V₂Nb₂Ge₃ (space group R3̄m, #166)
functional: r²SCAN
remark: doubtful: the run may have ended in a false, metastable or unconverged electronic or spin state
formation energy: 0.03 eV/atom

p-chloranil (C₆Cl₄O₂), at 1.5 gigapascals
functional: HSE06+D3(BJ)
remark: doubtful
electron effective mass: 2.91 m_e

Hf₂TiSiO₈ (space group P2/m, #10)
functional: GGA-PBEsol
remark: doubtful
electron effective mass: 1.22 m_e

L12 VRh₃, -0.8% isotropic strain within the (001) plane
functional: PET-MAD-S 1.6 (machine-learned potential)
energy relative to the unstrained cell: 2.298 meV/atom
mean in-plane stress, positive in tension: -3.420 GPa